SnIrCa in P4/nmm (-1.5% biaxial strain in the (001) plane) was studied in DFT-r2SCAN, where its (001) out-of-plane strain equals 1.072 %.
Within DFT-r2SCAN, Hf2CaSrN4 in P4mm (-0.8% biaxial strain in the (001) plane) is found to have a (001) out-of-plane strain of 0.738 %.
chalcopyrite ZnGeAs2 in I-42d (+1.2% biaxial strain in the (001) plane) was studied in DFT-r2SCAN, where its (001) out-of-plane strain equals -1.104 %.
NbTaSnO6 in Cm (-1% biaxial strain in the (001) plane) was studied in DFT-HSE06, where its (001) out-of-plane strain equals 1.528 %.
GaAlTa8Ge2 in P422 (-1.2% biaxial strain in the (001) plane) was studied in DFT-r2SCAN, where its (001) out-of-plane strain equals 1.099 %.
BaGeAs2O8 in C2/m (-3% biaxial strain in the (001) plane) was studied in DFT-r2SCAN, where its (001) out-of-plane strain equals 1.741 %.
GeS2 in I-42d (+3% biaxial strain in the (001) plane) was studied in DFT-HSE06, where its (001) out-of-plane strain equals -2.940 %.
Within DFT-r2SCAN, BaInGa3 in I-4m2 (+3% biaxial strain in the (001) plane) is found to have a (001) out-of-plane strain of -2.316 %.